Within r2SCAN, AlMg₂Tm₃ [No. 123] is found to have a mean atomic volume of 25 Å³/atom.
FeGa₂O₁₂P₃ [No. 5] was studied in r2SCAN+U, where its mean atomic volume equals 13 Å³/atom.
C₁₆O₄₈Ti₇V [No. 2] was studied in r2SCAN, where its mean atomic volume equals 12 Å³/atom.
Within r2SCAN+D4, Cl₆Li₂Te [No. 162] is found to have a mean atomic volume of 23 Å³/atom.
Within r2SCAN+rVV10, Nb₂TaW₂ [No. 139] is found to have a mean atomic volume of 17 Å³/atom.
Within r2SCAN+U, MoNa₃O₄ [No. 31] is found to have a mean atomic volume of 15 Å³/atom.
Within r2SCAN, InOTi₃ [No. 221] is found to have a mean atomic volume of 15 Å³/atom.
Within r2SCAN, GaNi₂Y₂ [No. 71] is found to have a mean atomic volume of 18 Å³/atom.
Within HSE06, Er₂HfS₅ [No. 62] is found to have a mean atomic volume of 20 Å³/atom.
Within r2SCAN, Ti16N [P-3m1] (no spin) is found to have a mean atomic volume of 17 Å³/atom.
1:2 ordered perovskite Ba₃CaNb₂O₉ was studied in r2SCAN, where its mean atomic volume equals 15 Å³/atom.
Within r2SCAN, U3Ni2Si7 [Pm] is found to have a mean atomic volume of 17 Å³/atom.
Within r2SCAN, CdZn3Se4 [P-43m] is found to have a mean atomic volume of 24 Å³/atom.
Within r2SCAN, As₃CsHf₂O₁₂ [No. 167] is found to have a mean atomic volume of 16 Å³/atom.
In₂Se₂Te [No. 166] was studied in r2SCAN, where its mean atomic volume equals 28 Å³/atom.
MnO₃₂Zr₁₅ [No. 1] was studied in r2SCAN, where its mean atomic volume equals 11 Å³/atom.